Calculated properties

the gas-phase reaction TaF5 + H2S → TaF4(SH) + HF by ωB97M(2)//PBE0-D3(BJ) (remark: not checked against measurements) -> reaction enthalpy at 298 K 64.1 kJ/mol
gas-phase reaction CH3CH(CH3)NCH2 → CH3CHNCH2 + CH3 by r²SCAN+rVV10//PBE0-D3(BJ) (remark: not checked against measurements) -> reaction enthalpy at 298 K 270.0 kJ/mol
gas-phase reaction MoCl4(thf)2 + SiH4 → MoHCl3(thf)2 + SiH3Cl, thf: tetrahydrofuran by r²SCAN-D4//PBE0-D3(BJ) (remark: not checked against measurements) -> reaction enthalpy at 298 K 45.2 kJ/mol
the gas-phase ligand exchange SiH3N(CH3)2 + Al(CH3)3 → SiH2(CH3)(N(CH3)2) + AlH(CH3)2 by ωB97M-V//ωB97X-D3(BJ) (remark: not checked against measurements) -> reaction enthalpy at 298 K -3.4 kJ/mol, Gibbs energy of reaction at 100 °C and 1 bar -2.5 kJ/mol, Gibbs energy of reaction at 200 °C and 1 bar -2.2 kJ/mol, Gibbs energy of reaction at 300 °C and 1 bar -1.9 kJ/mol, Gibbs energy of reaction at 400 °C and 1 bar -1.7 kJ/mol